Relaxed structures from a DFT study of interstitial N at the threading edge (a-type) dislocation in GaN (P63mc)

They can include metastable forms and reference structures, such as a clean host or a free molecule. Learned potentials proposed many of the starting structures, and made any amorphous part.

The defect in the dipole's cell (Ga340N341, charge +3), relaxed in r2SCAN:
681
Lattice="27.1075 0 -0.0001 1.6682 27.6389 -0.0003 0 0 10.3674" pbc="T T T"
Ga 19.448 0.178 0.003
Ga 22.805 0.187 0.005
Ga 16.048 0.335 0.001
Ga 26.213 0.357 0.007
Ga 2.514 0.542 0.005
Ga 12.651 0.535 0
Ga 5.909 0.696 0.003
Ga 9.267 0.696 0.001
Ga 21.13 2.893 -0.001
Ga 24.451 2.943 0
Ga 0.718 3.092 0.001
Ga 4.136 3.286 0.001
Ga 7.598 3.458 0.002
Ga 3.338 8.732 0
Ga 25.769 11.247 -0.001
Ga 24.225 13.965 0
Ga 27.219 14.177 -0.001
Ga 22.701 16.646 0.003
Ga 25.671 16.888 0.005
Ga 1.531 17.162 0.004
Ga 4.564 17.34 0.001
Ga 24.073 19.582 0.02
Ga 26.996 19.874 0.016
Ga 2.948 20.052 0.007
Ga 6.063 20.153 0.002
Ga 24.855 22.468 0.021
Ga 28.195 22.696 0.011
Ga 4.359 22.842 0.004
Ga 7.605 22.91 0
Ga 22.82 25.034 0.017
Ga 19.284 25.212 0.003
Ga 26.282 25.252 0.017
Ga 2.576 25.447 0.009
Ga 5.929 25.589 0.003
Ga 9.243 25.635 0
N 21.279 19.844 1.826
N 21.159 8.388 1.945
N 24.296 8.414 1.946
N 18.032 8.451 1.944
N 27.411 8.534 1.945
N 14.94 8.594 1.942
N 3.345 8.747 1.938
N 11.922 8.802 1.933
N 6.166 9.154 1.895
N 9.113 9.191 1.889
N 19.646 11.212 1.937
N 22.705 11.18 1.938
N 25.756 11.272 1.939
N 16.617 11.356 1.938
N 1.656 11.473 1.938
N 13.621 11.55 1.935
N 4.589 11.782 1.925
N 10.689 11.827 1.921
N 7.635 11.927 1.92
N 21.186 13.969 1.929
N 24.201 14.01 1.933
N 18.196 14.121 1.933
N 27.195 14.203 1.937
N 15.206 14.31 1.935
N 3.056 14.47 1.935
N 12.229 14.529 1.931
N 6.097 14.632 1.932
N 9.181 14.65 1.93
N 22.671 16.742 1.922
N 19.764 16.885 1.926
N 25.648 16.916 1.936
N 16.777 17.065 1.933
N 1.51 17.184 1.943
N 13.781 17.261 1.937
N 4.552 17.352 1.94
N 7.639 17.418 1.938
N 10.729 17.386 1.937
N 24.067 19.595 1.938
N 18.4 19.789 1.933
N 15.401 19.987 1.938
N 2.946 20.059 1.948
N 12.321 20.115 1.941
N 6.063 20.154 1.946
N 9.199 20.173 1.943
N 20.688 22.134 1.904
N 17.321 22.618 1.943
N 14.073 22.79 1.95
N 19.447 0.131 1.972
N 22.79 0.143 1.975
N 16.071 0.274 1.966
N 26.205 0.318 1.97
N 2.51 0.508 1.968
N 12.663 0.497 1.964
N 5.909 0.675 1.971
N 9.272 0.675 1.97
N 17.82 2.915 1.962
N 21.125 2.866 1.963
N 24.444 2.912 1.965
N 0.716 3.06 1.965
N 14.467 3.06 1.962
N 4.136 3.254 1.969
N 11.057 3.27 1.967
N 7.599 3.452 1.982
N 19.516 5.627 1.955
N 22.766 5.617 1.956
N 16.256 5.715 1.956
N 26.041 5.687 1.959
N 2.264 5.843 1.964
N 12.945 5.878 1.961
N 5.687 6.112 1.977
N 9.53 6.155 1.973
N 26.991 19.889 1.952
N 24.921 22.471 1.972
N 28.212 22.685 1.963
N 4.364 22.829 1.957
N 7.607 22.899 1.954
N 10.84 22.886 1.952
N 22.788 24.961 1.992
N 19.35 25.085 1.97
N 26.275 25.215 1.98
N 2.573 25.416 1.968
N 15.914 25.374 1.961
N 12.56 25.55 1.96
N 5.928 25.566 1.964
N 9.245 25.617 1.962
N 21.594 21.132 2.235
Ga 19.464 2.005 2.593
Ga 22.791 2.011 2.595
Ga 16.114 2.136 2.59
Ga 26.166 2.157 2.596
Ga 2.463 2.342 2.598
Ga 12.719 2.341 2.593
Ga 5.894 2.527 2.601
Ga 9.298 2.532 2.599
Ga 21.138 4.717 2.59
Ga 17.867 4.767 2.589
Ga 24.417 4.76 2.591
Ga 0.632 4.892 2.594
Ga 14.563 4.903 2.589
Ga 4.023 5.082 2.601
Ga 11.178 5.105 2.595
Ga 7.587 5.306 2.637
Ga 19.577 7.471 2.589
Ga 22.736 7.459 2.59
Ga 25.892 7.525 2.591
Ga 16.437 7.556 2.588
Ga 1.907 7.662 2.593
Ga 13.343 7.7 2.588
Ga 4.935 7.865 2.593
Ga 10.339 7.9 2.586
Ga 21.168 10.221 2.589
Ga 24.259 10.247 2.591
Ga 18.089 10.288 2.589
Ga 15.052 10.437 2.587
Ga 27.323 10.371 2.592
Ga 3.226 10.587 2.59
Ga 12.057 10.643 2.586
Ga 6.146 10.951 2.592
Ga 9.141 10.98 2.589
Ga 19.65 13.032 2.588
Ga 22.708 12.997 2.59
Ga 25.757 13.098 2.59
Ga 16.638 13.193 2.585
Ga 1.653 13.31 2.589
Ga 13.646 13.392 2.584
Ga 4.618 13.598 2.591
Ga 10.674 13.64 2.588
Ga 7.643 13.729 2.59
Ga 21.184 15.761 2.595
Ga 24.227 15.816 2.59
Ga 18.193 15.942 2.582
Ga 27.217 16.03 2.593
Ga 15.21 16.145 2.585
Ga 3.081 16.297 2.592
Ga 12.216 16.354 2.587
Ga 6.112 16.451 2.591
Ga 9.175 16.469 2.589
Ga 22.692 18.509 2.584
Ga 19.757 18.67 2.596
Ga 25.632 18.724 2.607
Ga 16.814 18.886 2.593
Ga 1.476 19.015 2.599
Ga 13.812 19.092 2.587
Ga 4.532 19.179 2.593
Ga 7.635 19.245 2.59
Ga 10.741 19.214 2.588
Ga 18.773 21.555 2.593
Ga 26.677 21.696 2.607
Ga 15.615 21.807 2.583
Ga 2.785 21.882 2.594
Ga 12.419 21.944 2.585
Ga 6.006 21.983 2.59
Ga 9.216 22.004 2.587
Ga 21.04 24.199 2.604
Ga 24.639 24.282 2.624
Ga 17.532 24.442 2.594
Ga 28.046 24.506 2.603
Ga 14.18 24.624 2.588
Ga 4.29 24.659 2.595
Ga 7.596 24.734 2.591
Ga 10.88 24.722 2.589
Ga 22.79 26.886 2.602
Ga 19.397 26.993 2.587
Ga 26.215 27.057 2.602
Ga 2.518 27.248 2.598
Ga 15.978 27.217 2.591
Ga 5.909 27.406 2.595
Ga 12.596 27.395 2.591
Ga 9.255 27.461 2.593
Ga 7.65 8.426 2.715
Ga 23.626 21.287 2.74
N 21.139 4.73 4.548
N 17.868 4.781 4.547
N 24.417 4.778 4.549
N 14.564 4.927 4.548
N 19.578 7.47 4.537
N 22.735 7.461 4.538
N 25.891 7.526 4.537
N 16.441 7.552 4.534
N 1.903 7.659 4.532
N 13.352 7.692 4.528
N 4.925 7.851 4.524
N 10.357 7.882 4.518
N 7.657 8.143 4.511
N 21.167 10.213 4.531
N 24.264 10.238 4.532
N 18.082 10.274 4.53
N 15.043 10.416 4.529
N 27.336 10.354 4.531
N 3.244 10.566 4.529
N 12.046 10.622 4.525
N 6.166 10.903 4.509
N 9.127 10.936 4.505
N 19.64 13.017 4.525
N 22.712 12.985 4.526
N 25.776 13.076 4.527
N 16.621 13.168 4.525
N 1.675 13.287 4.53
N 13.631 13.37 4.527
N 4.639 13.569 4.522
N 10.66 13.614 4.519
N 7.646 13.704 4.517
N 21.179 15.743 4.518
N 24.246 15.785 4.517
N 18.177 15.914 4.516
N 27.232 16.009 4.531
N 15.206 16.131 4.528
N 3.096 16.275 4.531
N 12.209 16.335 4.526
N 6.12 16.434 4.527
N 9.174 16.452 4.526
N 22.688 18.46 4.483
N 19.796 18.64 4.5
N 25.621 18.707 4.534
N 16.859 18.89 4.53
N 1.472 18.999 4.541
N 13.828 19.08 4.532
N 4.533 19.169 4.538
N 7.637 19.237 4.535
N 10.746 19.205 4.533
N 18.907 21.598 4.532
N 15.657 21.808 4.542
N 12.435 21.946 4.543
N 6.004 21.989 4.546
N 9.222 22.008 4.543
N 20.999 24.195 4.549
N 19.463 2.021 4.557
N 22.793 2.031 4.559
N 16.108 2.169 4.552
N 26.168 2.19 4.557
N 2.466 2.38 4.561
N 12.717 2.373 4.557
N 5.898 2.556 4.569
N 9.297 2.557 4.568
N 0.631 4.919 4.552
N 4.027 5.118 4.563
N 11.178 5.136 4.559
N 7.599 5.325 4.596
N 23.511 21.322 4.613
N 26.652 21.702 4.568
N 2.776 21.887 4.553
N 24.613 24.309 4.589
N 17.546 24.461 4.556
N 28.033 24.531 4.567
N 14.191 24.637 4.551
N 4.286 24.681 4.557
N 10.886 24.736 4.551
N 7.598 24.751 4.553
N 22.785 26.891 4.573
N 19.385 27.038 4.551
N 26.211 27.088 4.566
N 15.979 27.246 4.554
N 2.517 27.282 4.561
N 5.911 27.435 4.56
N 12.597 27.418 4.557
N 9.258 27.484 4.559
Ga 19.448 0.178 5.188
Ga 22.807 0.187 5.191
Ga 16.047 0.339 5.184
Ga 26.215 0.359 5.191
Ga 2.515 0.544 5.189
Ga 12.651 0.536 5.184
Ga 5.909 0.697 5.186
Ga 9.267 0.697 5.184
Ga 17.818 2.946 5.181
Ga 21.13 2.893 5.183
Ga 24.452 2.943 5.184
Ga 0.719 3.093 5.185
Ga 14.46 3.098 5.179
Ga 4.137 3.286 5.185
Ga 11.053 3.303 5.181
Ga 7.598 3.458 5.185
Ga 19.519 5.637 5.178
Ga 22.768 5.628 5.179
Ga 16.26 5.724 5.175
Ga 26.039 5.7 5.179
Ga 2.257 5.853 5.177
Ga 12.949 5.886 5.171
Ga 5.688 6.122 5.176
Ga 9.52 6.166 5.17
Ga 18.033 8.439 5.178
Ga 21.16 8.38 5.179
Ga 24.296 8.406 5.18
Ga 27.409 8.521 5.181
Ga 14.945 8.577 5.177
Ga 3.338 8.732 5.183
Ga 11.933 8.786 5.178
Ga 6.199 9.112 5.171
Ga 9.088 9.151 5.167
Ga 19.64 11.187 5.18
Ga 22.71 11.157 5.181
Ga 25.769 11.247 5.182
Ga 16.606 11.328 5.177
Ga 1.668 11.452 5.181
Ga 13.614 11.528 5.176
Ga 4.609 11.76 5.178
Ga 10.674 11.806 5.176
Ga 7.637 11.913 5.178
Ga 21.184 13.925 5.184
Ga 24.225 13.967 5.183
Ga 18.172 14.073 5.178
Ga 27.219 14.177 5.182
Ga 15.187 14.284 5.177
Ga 3.079 14.448 5.182
Ga 12.211 14.508 5.178
Ga 6.107 14.62 5.18
Ga 9.175 14.638 5.179
Ga 22.71 16.656 5.18
Ga 19.723 16.779 5.184
Ga 25.674 16.889 5.19
Ga 16.759 17.039 5.184
Ga 1.532 17.161 5.187
Ga 13.763 17.24 5.18
Ga 4.564 17.339 5.184
Ga 7.641 17.41 5.181
Ga 10.72 17.374 5.18
Ga 24.072 19.602 5.187
Ga 18.423 19.781 5.197
Ga 26.996 19.874 5.195
Ga 15.401 19.971 5.186
Ga 2.95 20.053 5.19
Ga 12.319 20.107 5.182
Ga 6.065 20.153 5.185
Ga 9.198 20.171 5.182
Ga 24.908 22.469 5.212
Ga 17.302 22.642 5.196
Ga 28.215 22.698 5.191
Ga 4.366 22.843 5.187
Ga 14.069 22.801 5.183
Ga 7.608 22.91 5.184
Ga 10.839 22.895 5.182
Ga 22.826 25.026 5.211
Ga 19.28 25.227 5.198
Ga 26.288 25.257 5.203
Ga 2.579 25.45 5.193
Ga 15.89 25.417 5.187
Ga 5.931 25.59 5.187
Ga 9.243 25.635 5.184
Ga 12.55 25.573 5.183
Ga 20.455 22.527 5.323
Ga 21.308 19.32 5.377
N 16.052 0.309 7.149
N 12.658 0.503 7.148
N 17.817 2.923 7.146
N 21.128 2.872 7.146
N 24.445 2.914 7.148
N 0.716 3.059 7.149
N 14.46 3.072 7.145
N 19.516 5.629 7.138
N 22.767 5.618 7.139
N 16.254 5.717 7.14
N 26.042 5.686 7.142
N 2.265 5.842 7.147
N 12.941 5.882 7.144
N 18.031 8.449 7.128
N 21.159 8.386 7.129
N 24.297 8.412 7.129
N 27.413 8.53 7.129
N 14.938 8.592 7.126
N 3.346 8.746 7.122
N 11.921 8.804 7.116
N 6.166 9.153 7.078
N 9.112 9.192 7.072
N 19.644 11.204 7.12
N 22.707 11.172 7.121
N 16.612 11.348 7.121
N 25.761 11.262 7.122
N 1.659 11.47 7.122
N 13.619 11.55 7.119
N 4.59 11.781 7.109
N 10.688 11.827 7.105
N 7.635 11.927 7.104
N 21.185 13.949 7.114
N 24.214 13.984 7.115
N 18.183 14.098 7.116
N 27.2 14.196 7.121
N 15.203 14.31 7.119
N 3.058 14.469 7.119
N 12.227 14.529 7.115
N 6.098 14.632 7.115
N 9.18 14.65 7.114
N 22.704 16.672 7.098
N 19.726 16.816 7.109
N 25.658 16.901 7.123
N 16.772 17.068 7.122
N 1.515 17.182 7.127
N 13.776 17.261 7.12
N 4.554 17.352 7.124
N 7.64 17.418 7.121
N 10.728 17.386 7.12
N 24.089 19.553 7.109
N 18.407 19.807 7.116
N 27.002 19.888 7.135
N 15.396 19.988 7.123
N 2.951 20.06 7.131
N 12.32 20.115 7.125
N 6.065 20.155 7.129
N 9.199 20.173 7.127
N 17.309 22.618 7.141
N 28.218 22.687 7.149
N 4.365 22.83 7.142
N 14.07 22.79 7.136
N 7.608 22.9 7.138
N 10.839 22.886 7.136
N 15.903 25.384 7.146
N 5.928 25.567 7.148
N 9.245 25.617 7.146
N 12.557 25.552 7.144
N 19.443 0.15 7.157
N 22.79 0.149 7.159
N 26.204 0.317 7.154
N 2.51 0.508 7.152
N 5.909 0.675 7.154
N 9.27 0.676 7.153
N 4.136 3.254 7.153
N 11.055 3.273 7.151
N 7.598 3.453 7.166
N 5.687 6.112 7.161
N 9.528 6.156 7.157
N 21.298 19.538 7.183
N 20.525 22.448 7.157
N 24.933 22.471 7.175
N 22.774 24.983 7.181
N 19.297 25.199 7.158
N 26.269 25.213 7.167
N 2.572 25.416 7.152
Ga 18.889 21.603 7.726
Ga 19.465 2.015 7.776
Ga 22.791 2.014 7.777
Ga 16.105 2.154 7.774
Ga 26.165 2.157 7.78
Ga 2.463 2.342 7.782
Ga 12.716 2.345 7.777
Ga 5.894 2.527 7.785
Ga 9.297 2.533 7.782
Ga 21.139 4.72 7.774
Ga 17.866 4.771 7.772
Ga 24.417 4.76 7.775
Ga 0.632 4.891 7.778
Ga 14.559 4.91 7.773
Ga 4.023 5.081 7.785
Ga 11.176 5.107 7.779
Ga 7.587 5.306 7.821
Ga 19.576 7.471 7.773
Ga 22.736 7.459 7.774
Ga 25.893 7.523 7.775
Ga 16.436 7.556 7.772
Ga 1.908 7.661 7.777
Ga 13.341 7.701 7.772
Ga 4.936 7.864 7.776
Ga 10.339 7.901 7.77
Ga 21.168 10.217 7.773
Ga 24.261 10.243 7.774
Ga 18.086 10.284 7.772
Ga 15.049 10.434 7.771
Ga 27.327 10.365 7.776
Ga 3.228 10.585 7.774
Ga 12.056 10.644 7.769
Ga 6.146 10.95 7.776
Ga 9.14 10.98 7.773
Ga 19.646 13.024 7.771
Ga 22.711 12.989 7.772
Ga 25.766 13.085 7.774
Ga 16.629 13.182 7.769
Ga 1.657 13.307 7.773
Ga 13.643 13.393 7.768
Ga 4.62 13.597 7.775
Ga 10.672 13.64 7.772
Ga 7.643 13.729 7.774
Ga 21.182 15.749 7.765
Ga 24.242 15.784 7.775
Ga 18.176 15.918 7.769
Ga 27.226 16.023 7.776
Ga 15.207 16.148 7.768
Ga 3.085 16.296 7.776
Ga 12.214 16.354 7.77
Ga 6.113 16.451 7.775
Ga 9.175 16.469 7.772
Ga 22.7 18.446 7.768
Ga 19.769 18.634 7.756
Ga 25.652 18.708 7.786
Ga 16.833 18.905 7.766
Ga 1.484 19.014 7.781
Ga 13.814 19.093 7.77
Ga 4.535 19.179 7.777
Ga 7.636 19.245 7.773
Ga 10.741 19.214 7.771
Ga 26.692 21.693 7.793
Ga 15.628 21.811 7.761
Ga 2.788 21.882 7.779
Ga 12.42 21.945 7.768
Ga 6.006 21.984 7.774
Ga 9.216 22.004 7.771
Ga 20.968 24.206 7.757
Ga 24.614 24.287 7.801
Ga 17.535 24.451 7.761
Ga 28.041 24.508 7.785
Ga 14.179 24.625 7.77
Ga 4.289 24.66 7.778
Ga 7.596 24.734 7.775
Ga 10.88 24.722 7.772
Ga 22.783 26.889 7.779
Ga 19.375 27.038 7.775
Ga 26.211 27.057 7.784
Ga 2.517 27.248 7.782
Ga 15.974 27.225 7.773
Ga 5.908 27.406 7.779
Ga 12.594 27.396 7.775
Ga 9.255 27.462 7.777
Ga 7.65 8.425 7.899
Ga 23.689 21.221 7.882
N 19.463 2.022 9.742
N 22.792 2.031 9.743
N 16.108 2.168 9.739
N 26.166 2.188 9.741
N 2.465 2.379 9.744
N 12.717 2.373 9.741
N 21.139 4.73 9.732
N 17.868 4.781 9.732
N 24.417 4.777 9.733
N 0.631 4.919 9.736
N 14.564 4.927 9.733
N 4.027 5.117 9.747
N 11.178 5.136 9.743
N 19.577 7.47 9.721
N 22.735 7.461 9.722
N 25.891 7.526 9.721
N 16.441 7.552 9.718
N 1.903 7.658 9.716
N 13.352 7.691 9.712
N 4.925 7.85 9.708
N 10.357 7.882 9.701
N 7.656 8.143 9.696
N 21.166 10.213 9.715
N 24.264 10.238 9.716
N 18.082 10.274 9.714
N 15.043 10.416 9.713
N 27.336 10.353 9.716
N 3.244 10.566 9.713
N 12.046 10.622 9.709
N 6.166 10.903 9.693
N 9.127 10.936 9.689
N 19.638 13.015 9.709
N 22.713 12.984 9.711
N 25.777 13.074 9.713
N 16.621 13.168 9.711
N 1.675 13.288 9.714
N 13.63 13.369 9.71
N 4.639 13.569 9.706
N 10.659 13.613 9.703
N 7.646 13.704 9.701
N 21.177 15.74 9.699
N 24.244 15.781 9.709
N 18.18 15.916 9.71
N 27.231 16.011 9.715
N 15.203 16.129 9.711
N 3.095 16.276 9.715
N 12.208 16.335 9.71
N 6.119 16.434 9.711
N 9.173 16.452 9.71
N 22.719 18.427 9.696
N 19.771 18.628 9.698
N 25.622 18.714 9.718
N 16.847 18.888 9.712
N 1.47 19.001 9.725
N 13.823 19.079 9.716
N 4.531 19.17 9.721
N 7.636 19.238 9.719
N 10.744 19.205 9.717
N 23.385 21.295 9.747
N 18.888 21.582 9.715
N 15.653 21.806 9.728
N 2.762 21.887 9.738
N 12.434 21.946 9.727
N 5.999 21.989 9.731
N 9.22 22.008 9.727
N 17.548 24.461 9.737
N 28.026 24.526 9.749
N 14.191 24.637 9.735
N 4.283 24.68 9.741
N 10.886 24.736 9.735
N 7.597 24.751 9.736
N 19.385 27.036 9.749
N 26.207 27.084 9.75
N 15.98 27.246 9.739
N 2.515 27.28 9.745
N 5.91 27.434 9.744
N 12.597 27.418 9.741
N 9.257 27.484 9.742
N 5.898 2.555 9.753
N 9.297 2.557 9.752
N 7.598 5.325 9.779
N 26.609 21.696 9.754
N 20.99 24.206 9.762
N 24.593 24.302 9.768
N 22.782 26.893 9.757
Ga 21.324 19.487 10.249
Ga 20.506 22.454 10.275
Ga 17.818 2.945 10.364
Ga 14.46 3.097 10.364
Ga 11.053 3.302 10.365
Ga 19.519 5.637 10.362
Ga 22.768 5.628 10.363
Ga 16.26 5.724 10.359
Ga 26.039 5.699 10.363
Ga 2.257 5.853 10.361
Ga 12.95 5.886 10.356
Ga 5.688 6.121 10.36
Ga 9.52 6.166 10.354
Ga 18.033 8.439 10.362
Ga 21.16 8.38 10.363
Ga 24.296 8.406 10.364
Ga 27.409 8.521 10.366
Ga 14.945 8.577 10.362
Ga 11.933 8.786 10.362
Ga 6.199 9.112 10.355
Ga 9.088 9.151 10.351
Ga 19.64 11.186 10.363
Ga 22.709 11.157 10.365
Ga 16.606 11.328 10.362
Ga 1.668 11.452 10.365
Ga 13.614 11.528 10.36
Ga 4.609 11.76 10.362
Ga 10.674 11.806 10.36
Ga 7.637 11.913 10.361
Ga 21.182 13.925 10.363
Ga 18.174 14.075 10.361
Ga 15.187 14.283 10.36
Ga 3.079 14.448 10.366
Ga 12.21 14.508 10.362
Ga 6.107 14.62 10.364
Ga 9.175 14.638 10.363
Ga 19.734 16.791 10.359
Ga 16.756 17.038 10.36
Ga 13.762 17.239 10.363
Ga 7.64 17.41 10.365
Ga 10.719 17.374 10.364
Ga 18.407 19.771 10.364
Ga 15.395 19.97 10.364
Ga 12.317 20.107 10.365
Ga 9.197 20.171 10.366
Ga 17.298 22.644 10.353
Ga 14.067 22.801 10.362
Ga 10.837 22.895 10.365
Ga 15.892 25.416 10.366
Ga 12.55 25.573 10.366
